| crystal | symmetry | case | method | remark | result |
|---|---|---|---|---|---|
| Pt2Pd3Si4 | P3m1 | - | BEEF-vdW | - | mean density of states in a window of roughly ±0.2 eV centred on EF 0.385 states/eV per atom |
| IrRuZnGa | F-43m | - | SCAN+rVV10 | - | mean density of states in a window of roughly ±0.2 eV centred on EF 0.860 states/eV per atom; ⟨vF⟩ 4.730 10⁵ m/s |
| TiRu3Al5 | Imm2 | at 5 GPa | TASK | - | mean density of states in a window of roughly ±0.2 eV centred on EF 0.361 states/eV per atom |
| In₄Pb | P3̄m1, #164 | - | TM | - | mean density of states in a window of roughly ±0.2 eV centred on EF 0.450 states/eV per atom |
| Sn₃Ge₃Si₂ | R3m, #160 | - | optB88-vdW | - | mean density of states in a window of roughly ±0.2 eV centred on EF 0.115 states/eV per atom |
| HfNb₂MoAs₄ | Pmm2, #25 | - | DFT-LDA | doubtful: the average over energy may be far from the value at the Fermi level itself, and can even change the other way | mean density of states in a window of roughly ±0.2 eV centred on EF 0.317 states/eV per atom |
| Fe4Ni2InGa | P-4m2 | - | r2SCAN meta-GGA | - | mean density of states in a window of roughly ±0.2 eV centred on EF 0.599 states/eV per atom; spin polarisation in the vicinity of the Fermi level -43.25 %; highest spin magnetic moment among all atomic sites 2.931 μ_B |
| Ti₃Au | Pm3̄m, #221 | same cell size and shape as Ti₃Cu | r2SCAN meta-GGA | - | mean density of states in a window of roughly ±0.2 eV centred on EF 1.361 states/eV per atom; ⟨vF⟩ 2.141 10⁵ m/s |
| CoPdAs | P4/nmm, #129 | - | HSE06 hybrid DFT | - | mean density of states in a window of roughly ±0.2 eV centred on EF 0.146 states/eV per atom |
| CoAuAgIn | F4̄3m, #216 | - | GGA-PBEsol | not the ground state | mean density of states in a window of roughly ±0.2 eV centred on EF 0.966 states/eV per atom; ⟨vF⟩ 3.289 10⁵ m/s; spin polarisation in the vicinity of the Fermi level -56.95 %; highest spin magnetic moment among all atomic sites 0.938 μ_B |
| Mn₂Fe₅In | I4/mmm, #139 | - | PBEsol+SOC | - | mean density of states in a window of roughly ±0.2 eV centred on EF 1.254 states/eV per atom; highest spin magnetic moment among all atomic sites 2.516 μ_B; highest atom-resolved orbital moment mL in absolute value 0.065 μ_B |
| V₆NiPd | Pm3̄, #200 | - | OFR2 | - | mean density of states in a window of roughly ±0.2 eV centred on EF 1.478 states/eV per atom |
| K2AlF6 | P-3m1 | at 15 GPa | r2SCAN meta-GGA | - | mean density of states in a window of roughly ±0.2 eV centred on EF 1.223 states/eV per atom |
| LuGe | Cmcm, #63 | same cell size and shape as YGe | HISS | - | mean density of states in a window of roughly ±0.2 eV centred on EF 0.364 states/eV per atom; ⟨vF⟩ 6.297 10⁵ m/s; G_Hill 49.25 GPa; Young's modulus E in the Hill approximation 118.8 GPa; Hill-averaged Poisson ratio 0.206; longitudinal wave velocity of the polycrystalline aggregate 3.814 km s⁻¹ |
| Pt₇Cu | Fm3̄m, #225 | external pressure of 10 GPa | rMS-RPBEl | - | mean density of states in a window of roughly ±0.2 eV centred on EF 1.051 states/eV per atom |
| La3AuN3 | P4/mmm | +0.75% uniaxial strain along [100] | r2SCAN+SOC | - | mean density of states in a window of roughly ±0.2 eV centred on EF 0.251 states/eV per atom; strain energy 0.511 meV per atom; stress along the uniaxial loading direction (positive for tension) 1.178 GPa |
| ZnGaSnBi₃ | Imm2, #44 | +6.75% [001]/[100] shear strain | r2SCAN meta-GGA | - | mean density of states in a window of roughly ±0.2 eV centred on EF 0.119 states/eV per atom; strain energy 12.14 meV per atom; tangential stress 1.699 GPa |
| GaB3N3P | Amm2 | - | AM05 | - | mean density of states in a window of roughly ±0.2 eV centred on EF 0.322 states/eV per atom |
| Ag3Au3O4 | R-3m | - | rSCAN | - | mean density of states in a window of roughly ±0.2 eV centred on EF 0.699 states/eV per atom |
| In₃Al₂N₄Sb | R3m, #160 | - | HLE17 | - | mean density of states in a window of roughly ±0.2 eV centred on EF 0.089 states/eV per atom |
| CoCu₄In | F4̄3m, #216 | ε_biax = -0.8% in the (001) plane | GGA-PBEsol | - | mean density of states in a window of roughly ±0.2 eV centred on EF 0.774 states/eV per atom; spin polarisation in the vicinity of the Fermi level -50.42 %; highest spin magnetic moment among all atomic sites 1.079 μ_B; strain energy 1.116 meV per atom; direction-averaged in-plane stress σip (positive for tension) -1.393 GPa |
| NaZr₂Cl₆ | P3̄1m, #162 | same cell size and shape as NaTi₂Cl₆ | PBEsol+SOC | - | mean density of states in a window of roughly ±0.2 eV centred on EF 1.000 states/eV per atom |
| TiTaCo₃Ag | R3m, #160 | - | r2SCAN meta-GGA | - | mean density of states in a window of roughly ±0.2 eV centred on EF 0.869 states/eV per atom; spin polarisation in the vicinity of the Fermi level 21.06 %; highest spin magnetic moment among all atomic sites 1.757 μ_B |
| Nb2Ni3Co | R-3m | - | r2SCAN meta-GGA | - | mean density of states in a window of roughly ±0.2 eV centred on EF 1.501 states/eV per atom |
| CeNi | Cmcm, #63 | - | HSEsol+SOC | - | mean density of states in a window of roughly ±0.2 eV centred on EF 0.656 states/eV per atom; ⟨vF⟩ 2.774 10⁵ m/s |
| HfTi₃Bi₂P₂ | P3m1, #156 | - | SCAN+rVV10 | - | mean density of states in a window of roughly ±0.2 eV centred on EF 0.328 states/eV per atom |
| rock-salt GaTe | Fm-3m | - | v2-sregTM | - | mean density of states in a window of roughly ±0.2 eV centred on EF 0.416 states/eV per atom; ⟨vF⟩ 10.87 10⁵ m/s |
| Y₂PN₂ | I4/mmm, #139 | same cell size and shape as U₂PN₂ | HSE06 hybrid DFT | - | mean density of states in a window of roughly ±0.2 eV centred on EF 0.724 states/eV per atom |
| NbV₄Ir | F4̄3m, #216 | - | r2SCAN+rVV10 | - | mean density of states in a window of roughly ±0.2 eV centred on EF 1.215 states/eV per atom |
| Ti₃Cr₂ | I4/mmm, #139 | - | GGA-PBEsol | - | mean density of states in a window of roughly ±0.2 eV centred on EF 1.685 states/eV per atom |
| Hg₂MgTe₃ | P3̄m1, #164 | - | GGA-PBEsol | - | mean density of states in a window of roughly ±0.2 eV centred on EF 0.540 states/eV per atom |
| TiNi₂Ga | P4/mmm, #123 | - | HSE06 hybrid DFT | - | mean density of states in a window of roughly ±0.2 eV centred on EF 0.485 states/eV per atom; ⟨vF⟩ 3.806 10⁵ m/s; G_Hill 62.59 GPa; Young's modulus E in the Hill approximation 166.4 GPa; C11 225.8 GPa; C12 150.3 GPa |